Calculated properties

crystal & space group & case & functional & result \\
\hline
trigonal Nb$_{3}$SeBr$_{3}$Cl$_{4}$ & P3m1, No. 156 & - & r2SCAN+rVV10 & convex hull distance ΔE$_{hull}$ 3 meV/atom; E$_{coh}$ 4.39 eV/atom; ρ$_{calc}$ 4.62 g/cm³ \\
orthorhombic Ru$_{6}$LaCaB$_{4}$ & Pmmm, No. 47 & - & r²SCAN & volume 13.3 Å^3/atom \\
Ta5W4Pt & P4/mmm & - & r²SCAN & ε$_{2}$^inter(3 eV) 17; ε$_{2}$^inter(5 eV) 19 \\
orthorhombic Pa$_{2}$CrPbO$_{8}$ & Cmmm, No. 65 & - & r²SCAN & abs(m$_{spin}$) on Cr (SOC) 2.27 Bohr magnetons \\
monoclinic Ba$_{3}$O$_{2}$At$_{2}$ & C2/m, No. 12 & - & r2SCAN+rVV10 & electron DOS effective mass 0.75 m₀; effective DOS N$_{c}$ (T = 300 K) 1.6e+19 cm^-3; gap to the next-higher conduction band 0.82 eV; valence-band hole effective mass 5.8 m₀; hole density-of-states effective mass 11 m₀; N$_{V}$ (300 K) 9.5e+20 cm^-3 \\
trigonal IrSrSiO$_{6}$ & P312, No. 149 & 193Ir Mössbauer spectrum & r²SCAN & δ(Ir) relative to metallic Ir 0.77 mm/s \\
orthorhombic Y$_{3}$SiN & Cmcm, No. 63 & - & r²SCAN & silicon electric field gradient (V$_{zz}$) 2.53 ×10²¹ V/m²; η$_{Q}$(Si) 0.25; nitrogen electric field gradient (V$_{zz}$) 0.78 ×10²¹ V/m²; η$_{Q}$(N) 0.94; N NQCC (absolute value) 0.388 MHz; highest NQR transition frequency for N 0.382 MHz \\
tetragonal ordered Hf$_{1.5}$Zr$_{0.5}$Zn & P4/mmm, No. 123 & - & r²SCAN & minimum hafnium–zinc bond distance d$_{min}$ 2.85 Å; minimum hafnium–zirconium bond distance d$_{min}$ 3.14 Å \\